First-principles data

Q: What does HSE03 give for C10H8I2N2Pt (C2/c) (remark: doubtful)?
A: The hole effective mass m_h* harmonically averaged over directions is 2.896 m_0.